Calculated properties

an isolated pair of neutral He and Co atoms, lowest electronic state found, spin-unrestricted; scalar-relativistic r2SCAN (remark: spin-contaminated, so the true ground state's may differ); excess of α over β electrons at an interatomic distance of 1.1 Å 1; excess of α over β electrons at an interatomic distance of 1.2 Å 1; excess of α over β electrons at an interatomic distance of 1.3 Å 1
initially bare Si0.5Ge0.5(100), with buckled dimers (p(2×2)), after adsorbing 9.8 F per nm², removal of one surface atom as GeF4(g), 1.23 nm² cell; HSE06//r2SCAN+rVV10 (remark: not checked against measurements; a rebuilt layer, which a real surface needn't reach; an upper bound; one random arrangement of the alloy); minimum removal energy over the sites sampled, any ligands coming from the surface 5.72 eV
amorphous In-Ga-Zn oxide (In:Ga:Zn = 3:1:2), Zn atom (bonded to 4 O; 2.35 Å from the defect) at interstitial H (charge +1; as a hydroxyl; nearest metals Zn at 2.3 Å, Zn at 2.3 Å, Zn at 2.5 Å, In at 2.6 Å and In at 2.7 Å); HSE06 on r2SCAN geometries (remark: such values missed their lab check; a learned potential made the glass; the sign means little, as η is near 1); ⁶⁷Zn quadrupole coupling constant (C_Q) -24.3 MHz
Lu-doped zinc-blende Al0.83Sc0.17N (4.17% of cations replaced), stress-free, one quasi-random Al38Sc8Lu2N48 cell; HSE06 on r2SCAN+rVV10 geometries (remark: this method missed its lab check); calculated energy band gap (counting any defect levels) 4.06 eV
aqueous Si–N bond cleavage by OH⁻ at a SiF-NH corner site of the Si4(NH)6 cage model of silicon nitride (other corners H-terminated), 3 further explicit waters, etchant at 1 mol/L, associative path; PBE0-D3(BJ)/SMD//B3LYP-D4 (remark: this method missed its lab check); relative Gibbs energy of the post-reaction complex (25 °C, separated reactants as zero) -111.0 kJ/mol
H_i near the a-SiO2/a-InGaZnO4 interface, 1.0 Å into the amorphous InGaZnO4 from interface 1, bonded to 1 O at charge +1, bonded to 2 Ga at charge -1; TASK (remark: one site in one model; one charge is only metastable; the same calculation in HSE06 missed its lab check); +1/0 CTL referenced to the VBM of amorphous InGaZnO4 4.78 eV
vapor-phase oxidative addition (OA) step NiCl2 + NH3 → NiH(NH2)Cl2; ωB97X-D3(BJ) (ωB97X-V for some structures); activation entropy ΔS‡ at 298 K and 1 bar for the singlet pathway from isolated reactants -143.6 J/(mol K); ΔZPVE from the separated reactants to the singlet TS -3.5 kJ/mol
gaseous CrOF⁺, triplet, cation of: fluorooxochromium; ωB97X-D3(BJ); vibrational wavenumber in the harmonic approximation (mode 1 out of 3, lowest first) 221 cm-1; vibrational wavenumber in the harmonic approximation (mode 2 out of 3, lowest first) 820 cm-1; vibrational wavenumber in the harmonic approximation (mode 3 out of 3, lowest first) 1180 cm-1
IGZO (ZnInGaO4) (R3m), Sn_Ga center, ordered model, charge +1, no free-carrier scattering, 1e20 defects/cm³; r2SCAN + T-matrix and Boltzmann transport (remark: this method missed its lab check on dopants that give free carriers; the defect's scattering is probably a little low; the real, disordered material conducts heat much less well); mean inverse phonon lifetime at 0.5 THz from defect-induced force-constant changes alone 0.0026 ns⁻¹; mean inverse phonon lifetime at 1 THz from defect-induced force-constant changes alone 0.042 ns⁻¹; mean inverse phonon lifetime at 1.5 THz from defect-induced force-constant changes alone 0.23 ns⁻¹; mean inverse phonon lifetime at 2 THz from defect-induced force-constant changes alone 0.83 ns⁻¹; mean inverse phonon lifetime at 3 THz from defect-induced force-constant changes alone 20 ns⁻¹; mean inverse phonon lifetime at 4 THz from defect-induced force-constant changes alone 10 ns⁻¹
anatase TiO2 with 1 In for Ti and 1 interstitial H in 8 formula units, lowest arrangement found, stress-free, space group Cm, the ideal anatase cell's axes a ≤ b; DFT (LDA) (remark: not checked against measurements; includes local shifts around the defects); mean polar displacement Δ_Ti along a 0.017 Å; average polar shift of Ti in the b direction 0.000 Å; average c-axis polar displacement of titanium atoms 0.008 Å; P_ion (formal charges) 0.1 μC cm⁻²
aqueous cleavage of the Si-H bond of Si(AsH2)(SiH3)(OH)-H (a cluster model of silicon with arsenic) by HF, 3 further explicit waters, etchant at 1 mol/L, associative path; ωB97M-V/SMD//B3LYP-D4 (remark: this method missed its lab check; the change with temperature is unreliable); Gibbs free energy barrier at 80 °C (largest rise from the reactants or any preceding minimum) 76.5 kJ/mol; decadic logarithm of the Eyring–Polanyi rate per bond in s⁻¹ at 80 °C with etchant at 1 mol dm⁻³ 1.6
H2O adsorbed on a free monolayer of h-BN, coverage 0.74 per nm², intact; ωB97M-V//r2SCAN+rVV10 (remark: not checked against measurements); adsorbate binding energy Eb (more negative = stronger binding) -0.14 eV
gaseous Si(NMe2)3(OH), name: tris(dimethylamino)(hydroxy)silane; ωB97M-V without VV10//ωB97X-D3(BJ) (remark: not checked against measurements); static isotropic electronic polarizability α_iso 19.2 Å^3
CdI2-type hafnium(IV) sulfide, C_i center; r2SCAN+rVV10; dNN(C–S) at q = +4 1.71 Å; dNN(C–S) at q = +2 1.54 Å; dNN(C–S) at q = +1 1.59 Å; dNN(C–S) at q = -1 1.66 Å; dNN(C–S) at q = -2 1.69 Å
normal-density amorphous SiO2 generated by bond switching, one NH3 molecule, at one cell's lowest site, centred 2.28 Å from the nearest atom of the undisturbed glass, closest contact N to Si 2.03 Å; PBE0-D3(BJ) on r2SCAN+rVV10 geometries (remark: not checked against measurements; the glass is a bond-switching model); ΔE_sol (free gas → dissolved state, negative if exothermic) -0.85 eV
wolfram (W) (Pm-3n); DFT-r2SCAN; a 5.061 Å; vs measured: a = 5.046 Å (β, cubic)
the gas-phase dissociative ionization e⁻ + CoOF2 → CoOF + F⁺ + 2 e⁻; CCSD(T)//ωB97X-D3(BJ) (remark: not checked against measurements; some of this molecule's thresholds have a large triples correction); thermochemical reaction threshold ΔE(0 K) 20.16 eV
Hf(OH)4(H2O)2(aq) + H⁺ + HCO3⁻ = Hf(CO3)(OH)2(H2O)3(aq) + H2O, ligand, in any protonation state: carbonate; LC-ωPBE-D3(BJ)/SMD//B3LYP-D4 with no outer waters and a literature proton hydration energy (remark: not checked against measurements, and ωB97M-V/SMD's mean absolute error on binding constants is 8.1 log units); common logarithm of the reaction equilibrium constant at 25 °C 11.6
oxygen vacancy in amorphous In–Zn–O (In:Zn = 2:1), mean over samples; HISS + transition-state theory with r2SCAN prefactors (remark: a learned potential made the glass; not checked against measurements); log D (base 10, D in cm²/s) at 100 °C with EF pinned at the CBM and trapping in the 0 charge state -17.8; log D (base 10, D in cm²/s) at 200 °C with EF pinned at the CBM and trapping in the 0 charge state -14.2; log D (base 10, D in cm²/s) at 300 °C with EF pinned at the CBM and trapping in the 0 charge state -11.9; log D (base 10, D in cm²/s) at 400 °C with EF pinned at the CBM and trapping in the 0 charge state -10.2
Al(CH3CH(CH2)CH3)_ads + H_ads → Al_ads + CH3CH(CH3)CH3_ads on a CoAl(110) slab with a mixed Al/Co top layer; RPBE//rev-vdW-DF2 (remark: this method puts whole depositions too far uphill); reaction energy with each species adsorbed separately 0.95 eV
Ti2Ni2In (P42/mnm), r2SCAN structure; LAK + Boltzmann transport with a constant mean free path (remark: the same calculation in r2SCAN missed its lab check; so anisotropic that a polycrystal's value can lie far from the mean); weak-field ordinary Hall coefficient at 295 K with the magnetic field along the a axis 4.37 ×10⁻¹⁰ m³/C; low-field ordinary Hall coefficient RH at 295 K for B ∥ c 5.34 ×10⁻¹⁰ m³/C; ordinary Hall effect (OHE) coefficient averaged over orientations at 295 K (weak field, negative for electrons) 4.69 ×10⁻¹⁰ m³/C
the reaction CH3N(CH3)CH2CNCH3* → CH3NCCH2* + N(CH3)2* on Si-terminated CoSi2(111); optB88-vdW//rev-vdW-DF2 (remark: not checked against measurements); reaction energy with each species adsorbed separately -0.34 eV
monoclinic (P21/c) ZrO2 with Yb on 12.5% of the cation sites and compensating vacancies on 3.12% of the O sites, stress-free, one quasi-random Zr28Yb4O62 cell; r2SCAN+rVV10; mass density 6.199 g/cm^3; effective IR-active phonon frequency 344 cm-1
a vacancy of Se beside a vacancy of Se across the layer in free-standing monolayer 1T-PtSe2; DFT-HSE06 (remark: such values missed their lab check); (0/+) thermodynamic transition level above the valence band edge 0.46 eV; (0/+) thermodynamic transition level below the conduction band edge 1.52 eV; vacuum-referenced (+1/0) charge transition level -5.68 eV; (−/0) thermodynamic transition level above the valence band edge 1.35 eV; (−/0) thermodynamic transition level below the conduction band edge 0.63 eV; vacuum-referenced (0/-1) charge transition level -4.78 eV
amorphous HfO2 with 6.7 OH per nm², reaction [C6H13S]* + HfCl4 → Cl* + [C6H13S]HfCl3 at a full inhibitor layer of hexanethiol (bound by HexSH + OH* → C6H13S* + H2O; 4.2 per nm²), less one molecule per cell,, 1.19 nm² cell, gas at 10 Pa; transition-state theory on ωB97M-V//r2SCAN+rVV10 (remark: not checked against measurements; a lower path may exist; from a constrained structure, not a true saddle; one patch of a glass that a learned potential made; the products lie above the transition state; the top may be a constrained point on the way into the layer; with estimated vibrations); log10 of the rate constant from the adsorbed state in s⁻¹ at 250 °C -2.0
one Ti atom on free-standing graphene with a six-atom hole (one ring) whose 6 rim atoms each carry one H; rev-vdW-DF2 on r2SCAN+rVV10 geometries (remark: the same calculation in r2SCAN+rVV10 missed its lab check); transition-state energy for penetration relative to the free atom -0.94 eV; energy relative to an adatom on the pristine sheet at the transition state for passing through 0.82 eV
amorphous In-Zn-O with In:Zn = 1:1, In atom (bonded to 6 O; 3.83 Å from the defect) at interstitial H (charge -1; as H on metal; nearest metals Zn at 1.6 Å, In at 1.9 Å, Zn at 2.4 Å, Zn at 2.7 Å and In at 2.8 Å); DFT-r2SCAN (remark: such values missed their lab check, which had only other elements; a learned potential made the glass; usually not the lowest form at this charge); C_Q (e²qQ/h) of ¹¹⁵In -240 MHz; quadrupole asymmetry parameter η 0.64
B- and P-doped silica glass with B:P:Si = 3:2:14 (simulated as Si28B6P4O75), one Xe atom, at one cell's bottleneck, in a ring of 5 Si, 2 P and 7 O atoms, centred 0.87 Å from the nearest atom of the undisturbed glass, closest contact Xe to O 2.87 Å; r2SCAN+rVV10 (remark: the glass is a bond-switching model; bonds of the glass change; counted from a lower form of the glass); hop length 8.7 Å; maximum displacement of any glass atom between the initial and final states of the hop 0.3 Å; single-hop migration barrier from the shallower site (coarser settings) 1.86 eV; energy barrier for that single jump from its lower-energy side at coarser settings 2.09 eV
amorphous In-Ga-O with In:Ga = 2:1, O atom (neighbours Ga at 1.80 Å (which has 4 O), Ga at 1.81 Å (4 O); 1.99 Å from the defect) at an O vacancy (charge 0; the missing O was bonded to 2 In and 1 Ga; nearest metals In at 1.7 Å, In at 1.7 Å, Ga at 2.6 Å, Ga at 3.1 Å and Ga at 3.3 Å); HSE06 on r2SCAN geometries (remark: such values missed their lab check; a learned potential made the glass; it may ionize in a larger cell; the sign means little, as η is near 1); nuclear quadrupole coupling constant C_Q of ¹⁷O -4.57 MHz; quadrupole asymmetry parameter η 0.92
P-doped amorphous SiO2 (PSG) with eight Si atoms for every P atom (simulation cell Si32P4O74), reaction Si-O + NH3 → Si-NH2 + H-O of one molecule with one Si-O bond, at one 1.61 Å bond picked as typical, with the attacked Si bonded to 4 O, and the leaving O to 2 Si at an angle of 156° to the bond; PBE0-D3(BJ) on r2SCAN+rVV10 geometries (remark: barely checked against measurements; the glass is a bond-switching model; probably about 0.2 eV too low, to judge by coupled cluster on molecules; the attacked bond doesn't fully break; a higher saddle may lie on the way); reaction barrier measured from the free molecule and the empty glass 2.08 eV; transition-state energy above the molecule's lowest state beside the bond 2.22 eV
rutile tin(IV) oxide (P42/mnm), Ni_Sn center, neutral, 1e20 defects/cm³, averaged over directions; HSE06 (partly with r2SCAN force constants) + T-matrix and Boltzmann transport (remark: the same calculation in r2SCAN missed its lab check); phonon thermal conductivity at 300 K with mean free paths limited to 20 nm by boundary scattering 10.8 W/m-K; phonon thermal conductivity at 300 K with mean free paths limited to 100 nm by boundary scattering 19.8 W/m-K; phonon thermal conductivity at 300 K with mean free paths limited to 1000 nm by boundary scattering 31.3 W/m-K
amorphous In-Ga-Zn oxide (In:Ga:Zn = 5:1:6), O atom (bonded to 3 In and 1 Zn at 1.98 to 2.38 Å), defect-free, quenched sample 2; HSE06 on r2SCAN geometries (remark: such values missed their lab check; a learned potential made the glass); nuclear quadrupole coupling constant C_Q of ¹⁷O -1.81 MHz